Calculated properties

thermal ALD of Mo on Mo(110) from MoOCl4, then B2H6, doses: 10 Pa for 2 s then 100 Pa for 10 s, with 5 s purges
functional: a mean-field microkinetic model on RPBE//rev-vdW-DF2 (worse than guessing on published processes)
remark: this model missed its lab check; saturation is unsure, as dense layers rebuild the surface; no growth of Mo, with solid B2O3 favoured; that may be false, as this functional puts deposition too far uphill
net GPC (Mo, 100 °C): 0.00 atoms/nm²
net GPC (Mo, 200 °C): 0.00 atoms/nm²